With DFT (PBEsol), we obtain for CoFe (Pm-3m) (in tension along [110], other stresses relaxed) (remark: past the first instability in PBEsol) a lateral strain ε_lat normal to the plane containing the load axis and [001] at 15% longitudinal tensile strain of 0.4 %, a lateral strain ε_lat normal to the plane containing the load axis and [001] at 17.5% longitudinal tensile strain of 0.7 %, a lateral strain ε_lat normal to the plane containing the load axis and [001] at 20% longitudinal tensile strain of 1.1 %, a lateral strain ε_lat normal to the plane containing the load axis and [001] at 22.5% longitudinal tensile strain of 1.2 %, a lateral strain ε_lat normal to the plane containing the load axis and [001] at 25% longitudinal tensile strain of 1.6 % and a lateral strain ε_lat normal to the plane containing the load axis and [001] at 27.5% longitudinal tensile strain of 2.7 %.

Calculations on an ordered alloy formed by replacing 1 out of every 8 N atoms with Si in Al1 N1 (P6₃mc) (wurtzite, charge-neutral Al₈N₇Si supercell, space group P3m1, uniaxial tension along [0001], other stress components relaxed) with DFT (r2SCAN) yield a transverse strain along [21̄1̄0] at 10.6% tensile strain of -1.6 % and a transverse strain along [21̄1̄0] at 11.2% tensile strain of -1.7 %.

Calculations on C1 Si1 (P6₃mc) (6H, uniaxial tensile stress along [0001]) with DFT (r2SCAN) yield a lateral strain ε_lat normal to the plane containing the load axis and [21̄1̄0] at 15% longitudinal tensile strain of -0.4 %, a lateral strain ε_lat normal to the plane containing the load axis and [21̄1̄0] at 15.7% longitudinal tensile strain of -0.4 %, a lateral strain ε_lat normal to the plane containing the load axis and [21̄1̄0] at 16.2% longitudinal tensile strain of -0.4 %, a lateral strain ε_lat normal to the plane containing the load axis and [21̄1̄0] at 16.9% longitudinal tensile strain of -0.4 % and a lateral strain ε_lat normal to the plane containing the load axis and [21̄1̄0] at 17.5% longitudinal tensile strain of -0.3 %.

Calculations on Ba1 O3 Ti1 (P4mm) (tetragonal perovskite cell, [101] tension, otherwise stress-free) with DFT (r2SCAN) (remark: in r2SCAN the structure is unstable, or nearly so, even before it's strained; past the peak, where the crystal may have given way) yield a lateral strain ε_lat normal to the plane containing the load axis and [010] at 12.8% longitudinal tensile strain of 3.9 %.

With DFT (r2SCAN), we obtain for N1 Ta1 (P6̄2m) (ε phase, uniaxial tension along [101̄0], other stresses relaxed) a transverse strain along [1̄21̄0] at 15% tensile strain of -5.6 %, a transverse strain along [1̄21̄0] at 17.5% tensile strain of -6.8 %, a transverse strain along [1̄21̄0] at 20% tensile strain of -8.3 %, a transverse strain along [1̄21̄0] at 22.5% tensile strain of -10.2 % and a transverse strain along [1̄21̄0] at 25% tensile strain of -14.1 %.

With DFT (r2SCAN), we obtain for WC (P-6m2) (WC-type structure, in tension along [10-11], other stresses relaxed) a transverse strain along [1̄21̄0] at 13.8% tensile strain of -2.2 % and a transverse strain along [1̄21̄0] at 15% tensile strain of -2.3 %.

Calculations on Al3 Ta1 (I4/mmm) (tI8 D0₂₂, stretched along [100] under uniaxial stress) with DFT (r2SCAN) (remark: past the first instability in r2SCAN) yield a transverse strain along [010] at 13.8% tensile strain of -5.3 %, a transverse strain along [010] at 14.6% tensile strain of -5.9 %, a transverse strain along [010] at 15% tensile strain of -6.3 %, a transverse strain along [010] at 15.6% tensile strain of -7.0 %, a transverse strain along [010] at 16.2% tensile strain of -8.8 % and a transverse strain along [010] at 17.5% tensile strain of -19.2 %.

Calculations on an ordered alloy formed by replacing 1 out of every 16 W atoms with Te in W (Im3̄m) (uncharged W₁₅Te ordered cell, symmetry Pm-3m, pulled along [100] under uniaxial stress) with DFT (r2SCAN) yield a transverse strain along [010] at 1% tensile strain of -0.3 %, a transverse strain along [010] at 2.5% tensile strain of -0.8 %, a transverse strain along [010] at 5% tensile strain of -1.6 %, a transverse strain along [010] at 7.5% tensile strain of -2.3 %, a transverse strain along [010] at 10% tensile strain of -3.1 % and a transverse strain along [010] at 12.5% tensile strain of -3.9 %.

Calculations on Ru1 Si1 (Pm3̄m) (relaxed [100] tensile loading at a fixed hydrostatic pressure of 8 GPa, with the pressurized crystal as the stress and strain reference) with DFT (r2SCAN) (remark: past the first instability in r2SCAN) yield a transverse strain along [010] at 10% tensile strain of -2.5 %, a transverse strain along [010] at 10.9% tensile strain of -2.8 %, a transverse strain along [010] at 12.5% tensile strain of -3.4 % and a transverse strain along [010] at 15% tensile strain of -4.4 %.

Calculations on Ru (Fm3̄m) (relaxed [111] tensile loading at a fixed hydrostatic pressure of 8 GPa, with the pressurized crystal as the stress and strain reference) with DFT (r2SCAN) yield a transverse strain along [11̄0] at 1% tensile strain of -0.2 % and a transverse strain along [11̄0] at 2.5% tensile strain of -0.5 %.

With DFT (r2SCAN), we obtain for TaSi2 (P6222) (C40 structure, in tension along [2-1-10], other stresses relaxed) a transverse strain along [0001] at 15% tensile strain of -2.3 %, a transverse strain along [0001] at 17.5% tensile strain of -2.9 %, a transverse strain along [0001] at 20% tensile strain of -3.6 % and a transverse strain along [0001] at 22.5% tensile strain of -4.4 %.

Calculations on an ordered alloy formed by replacing 1 out of every 16 Cu atoms with Ga in Cu (Fm3̄m) (neutral Cu₁₅Ga cell of space group Im-3m, uniaxial tension along [110], other stress components relaxed) with DFT (r2SCAN) yield a transverse strain along [001] at 8.1% tensile strain of -8.1 %, a transverse strain along [001] at 8.8% tensile strain of -8.9 % and a transverse strain along [001] at 10% tensile strain of -10.6 %.

Calculations on BeSe (F-43m) (in tension along [100], other stresses relaxed) with DFT (r2SCAN) (remark: past the first instability in r2SCAN) yield a transverse strain along [010] at 45% tensile strain of -3.3 %, a transverse strain along [010] at 47.5% tensile strain of -3.2 %, a transverse strain along [010] at 50% tensile strain of -3.0 %, a transverse strain along [010] at 52.5% tensile strain of -2.9 %, a transverse strain along [010] at 55% tensile strain of -2.9 % and a transverse strain along [010] at 57.5% tensile strain of -2.9 %.

With DFT (r2SCAN), we obtain for an ordered alloy formed by replacing 1 out of every 16 Si atoms with Te in Si (Fd3̄m) (R3m Si₁₅Te cell, zero net charge, [111] tensile loading, transverse and shear stresses relaxed) (remark: the cell distorts with no load, and only one orientation of that was followed; a metastable form, as the cell has a lower one with no load) a lateral strain ε_lat normal to the plane containing the load axis and [11̄0] at 1% longitudinal tensile strain of -0.2 %, a lateral strain ε_lat normal to the plane containing the load axis and [11̄0] at 2.5% longitudinal tensile strain of -0.5 %, a lateral strain ε_lat normal to the plane containing the load axis and [11̄0] at 5% longitudinal tensile strain of -1.0 %, a lateral strain ε_lat normal to the plane containing the load axis and [11̄0] at 7.5% longitudinal tensile strain of -1.4 %, a lateral strain ε_lat normal to the plane containing the load axis and [11̄0] at 10% longitudinal tensile strain of -1.6 % and a lateral strain ε_lat normal to the plane containing the load axis and [11̄0] at 12.5% longitudinal tensile strain of -1.8 %.

Calculations on O2 Zr1 (P4₂/nmc) (tetragonal polymorph, stretched along [110] under uniaxial stress) with DFT (r2SCAN) (remark: past the first instability in r2SCAN) yield a transverse strain along [001] at 50% tensile strain of 15.5 %, a transverse strain along [001] at 52.5% tensile strain of 15.9 % and a transverse strain along [001] at 55% tensile strain of 14.7 %.